| compound | case | theory | remark | interatomic distance between the attacked and leaving selenium atoms [angstrom] | Se–F distance (attacked atom to the molecule's F) [angstrom] | d(F_molecule–H_transferred) [angstrom] | d(Se_leaving–H_transferred) [angstrom] |
|---|---|---|---|---|---|---|---|
| amorphous-phase GeSe$_2$ | reaction Se-Se + HF → Se-F + H-Se of one molecule with one Se-Se bond, at one 2.41 Å bond picked for a low transition state and for a low product, with the attacked Se bonded to 1 Ge and 1 Se, and the leaving Se to 1 Ge and 1 Se at an angle of 86° to the bond, with the molecule beside it, before it reacts | r²SCAN+rVV10 | a learned potential made the glass | 2.38 | 3.90 | 0.94 | 4.24 |